{"compound": "Li₂RuBr₆", "space_group": "P-31m, #162", "system": "isolated sheet, 1 monolayer", "method": "r²SCAN+D3(BJ)-ATM", "remark": "doubtful: the run may have ended in a false, metastable or unconverged electronic or spin state", "cleavage energy [J/m2]": 0.17}